Calculated properties

| compound | case | method | remark | result |
|---|---|---|---|---|
| gaseous ZnCl(OSiH3) | name: chloro(siloxo)zinc | G0W0@ωB97X-D3(BJ)//ωB97X-D3(BJ) | not checked against measurements | BE of occupied level 8 (levels counted from the highest, degeneracies grouped) 18.7 eV; BE of occupied level 9 (levels counted from the highest, degeneracies grouped) 19.2 eV; BE of occupied level 10 (levels counted from the highest, degeneracies grouped) 25.0 eV; BE of occupied level 11 (levels counted from the highest, degeneracies grouped) 29.9 eV |
| gaseous GaMe3(NHMe2) | name: (dimethylamine)trimethylgallium | G0W0@ωB97X-D3(BJ)//ωB97X-D3(BJ) | not checked against measurements | BE of occupied level 8 (levels counted from the highest, degeneracies grouped) 16.8 eV; BE of occupied level 9 (levels counted from the highest, degeneracies grouped) 17.8 eV; BE of occupied level 10 (levels counted from the highest, degeneracies grouped) 20.9 eV; BE of occupied level 11 (levels counted from the highest, degeneracies grouped) 21.4 eV; BE of occupied level 12 (levels counted from the highest, degeneracies grouped) 21.9 eV; BE of occupied level 13 (levels counted from the highest, degeneracies grouped) 23.9 eV |
| gaseous Ga(CF3) | name: (trifluoromethyl)gallium | G0W0@ωB97X-D3(BJ)//ωB97X-D3(BJ) | not checked against measurements | BE of occupied level 8 (levels counted from the highest, degeneracies grouped) 22.6 eV; BE of occupied level 9 (levels counted from the highest, degeneracies grouped) 27.3 eV; BE of occupied level 10 (levels counted from the highest, degeneracies grouped) 37.2 eV; BE of occupied level 11 (levels counted from the highest, degeneracies grouped) 39.6 eV |
| gaseous InMe2(Me-amd) | name: (N,N'-dimethylacetamidinato)dimethylindium | G0W0@ωB97X-D3(BJ)//ωB97X-D3(BJ) | not checked against measurements | BE of occupied level 8 (levels counted from the highest, degeneracies grouped) 13.6 eV; BE of occupied level 9 (levels counted from the highest, degeneracies grouped) 13.9 eV; BE of occupied level 10 (levels counted from the highest, degeneracies grouped) 14.4 eV; BE of occupied level 11 (levels counted from the highest, degeneracies grouped) 14.7 eV; BE of occupied level 12 (levels counted from the highest, degeneracies grouped) 15.6 eV; BE of occupied level 13 (levels counted from the highest, degeneracies grouped) 16.1 eV |
| gaseous Sn(NH2)4 | name: tetraamidotin | G0W0@ωB97X-D3(BJ)//ωB97X-D3(BJ) | not checked against measurements | BE of occupied level 8 (levels counted from the highest, degeneracies grouped) 16.8 eV; BE of occupied level 9 (levels counted from the highest, degeneracies grouped) 25.9 eV; BE of occupied level 10 (levels counted from the highest, degeneracies grouped) 26.5 eV |
| gaseous Sn(CH2tBu)Cl3 | name: trichloro(neopentyl)tin | G0W0@ωB97X-D3(BJ)//ωB97X-D3(BJ) | not checked against measurements | BE of occupied level 8 (levels counted from the highest, degeneracies grouped) 13.5 eV; BE of occupied level 9 (levels counted from the highest, degeneracies grouped) 13.8 eV; BE of occupied level 10 (levels counted from the highest, degeneracies grouped) 14.4 eV; BE of occupied level 11 (levels counted from the highest, degeneracies grouped) 14.9 eV; BE of occupied level 12 (levels counted from the highest, degeneracies grouped) 15.6 eV; BE of occupied level 13 (levels counted from the highest, degeneracies grouped) 16.2 eV |
| gaseous AlH2(OSiMe3) | name: dihydrido(trimethylsiloxo)aluminium | G0W0@ωB97X-D3(BJ)//ωB97X-D3(BJ) | not checked against measurements | BE of occupied level 8 (levels counted from the highest, degeneracies grouped) 14.0 eV; BE of occupied level 9 (levels counted from the highest, degeneracies grouped) 14.2 eV; BE of occupied level 10 (levels counted from the highest, degeneracies grouped) 14.5 eV; BE of occupied level 11 (levels counted from the highest, degeneracies grouped) 14.8 eV; BE of occupied level 12 (levels counted from the highest, degeneracies grouped) 17.1 eV; BE of occupied level 13 (levels counted from the highest, degeneracies grouped) 22.1 eV |
| gaseous SiMe3I | name: iodotrimethylsilane | G0W0@ωB97X-D3(BJ)//ωB97X-D3(BJ) | not checked against measurements | BE of occupied level 8 (levels counted from the highest, degeneracies grouped) 20.7 eV; BE of occupied level 9 (levels counted from the highest, degeneracies grouped) 22.4 eV; BE of occupied level 10 (levels counted from the highest, degeneracies grouped) 23.3 eV |
| gaseous TeH(NEtMe) | name: (ethylmethylamido)hydridotellurium | G0W0@ωB97X-D3(BJ)//ωB97X-D3(BJ) | not checked against measurements | BE of occupied level 8 (levels counted from the highest, degeneracies grouped) 14.7 eV; BE of occupied level 9 (levels counted from the highest, degeneracies grouped) 15.2 eV; BE of occupied level 10 (levels counted from the highest, degeneracies grouped) 15.7 eV; BE of occupied level 11 (levels counted from the highest, degeneracies grouped) 16.0 eV; BE of occupied level 12 (levels counted from the highest, degeneracies grouped) 18.7 eV; BE of occupied level 13 (levels counted from the highest, degeneracies grouped) 20.7 eV |
| gaseous Al(iPr)Cl2 | name: dichloro(isopropyl)aluminium | G0W0@ωB97X-D3(BJ)//ωB97X-D3(BJ) | not checked against measurements | BE of occupied level 8 (levels counted from the highest, degeneracies grouped) 14.0 eV; BE of occupied level 9 (levels counted from the highest, degeneracies grouped) 14.5 eV; BE of occupied level 10 (levels counted from the highest, degeneracies grouped) 14.7 eV; BE of occupied level 11 (levels counted from the highest, degeneracies grouped) 15.6 eV; BE of occupied level 12 (levels counted from the highest, degeneracies grouped) 15.9 eV; BE of occupied level 13 (levels counted from the highest, degeneracies grouped) 19.5 eV |